Simulation summary

- IrAl (Pm-3m), freestanding [100]-oriented nanowire, 1.17 nm in diameter,, 24-atom Al12Ir12 repeat unit, axial transport at 300 K: RPBE on rescaled r2SCAN geometries (remark: not checked against measurements) ballistic conductance 11.7 G₀, ballistic conductance per cross-sectional area 0.822 ×10¹⁵ S/m², ratio to the bulk's ballistic conductance per area 2.38, ratio to the bulk's conductivity (at the same constant relaxation time) 2.38
- splitting of adsorbed Al(CH3CH(CH2)CH3)2Br into surface-bound Al(CH3CH(CH2)CH3)2 and one bromine adatom on the aluminum-terminated (110) face of Al3Ta: RPBE//rev-vdW-DF2 (remark: the top lies below the separated reactants or products) activation barrier from the adsorbed reactant 0.13 eV, energy of the transition state relative to the gas-phase reactant -0.07 eV
- vapor-phase oxidative addition (OA) step CoCl2 + HCl → CoHCl3: ωB97M-V//ωB97X-D3(BJ) (remark: this method missed its lab check on transition metals' reaction enthalpies; spin-contaminated; a species has a lower, rearranged form) reaction enthalpy at 298 K 233.2 kJ/mol, Gibbs energy of reaction at 100 °C and 1 bar 278.6 kJ/mol, Gibbs energy of reaction at 200 °C and 1 bar 290.7 kJ/mol, Gibbs energy of reaction at 300 °C and 1 bar 302.7 kJ/mol, Gibbs energy of reaction at 400 °C and 1 bar 314.6 kJ/mol
- bare W(110), reaction Mo(cht)(CO)3 → C10H7MoO3* + H* (by C-H scission; Mo(cht)(CO)3 = tricarbonyl(cycloheptatriene)molybdenum) at a full inhibitor layer of acetylacetone (enol) (bound by Hacac → C5H7O2* + ½ H2; 2.7 per nm²), less one molecule per cell,, 1.48 nm² cell: rev-vdW-DF2//r2SCAN+rVV10 (remark: not checked against measurements) transition-state energy (relative to the separated reactants) -3.06 eV, activation barrier (from the adsorbed state) 0.48 eV, shift of the transition-state energy by the inhibitor (inhibited less uninhibited surface, each at its best site) 2.19 eV, reaction energy (from the separated reactants to the adsorbed products) -3.70 eV